Simulation summary

Task: estimate the MACE-MPA-0 (machine-learned potential) result for Ir10 Mn1 Re1 (space group C2/m).
Answer: volume per atom 14.4 Å^3/atom

Task: estimate the r2SCAN result for Pd5ZnAs (space group P4/mmm).
Answer: mass per unit volume 10.37 g/cm^3, average nearest-neighbor distance 2.567 Å, lattice parameter a 3.959 Å, unit-cell edge length c 6.866 Å and average of the 8 shortest interatomic distances from the As site 2.491 Å

Q: What does r2SCAN give for Ag1 In1 Se3 Sr1 (space group Cmcm)?
A: The hole effective mass (harmonic mean over directions) is 0.695 m0.

Task: estimate the r2SCAN result for Al1 Mg1 Si2 Y1 (space group P3m1).
Answer: volume per atom 21.3 Å^3/atom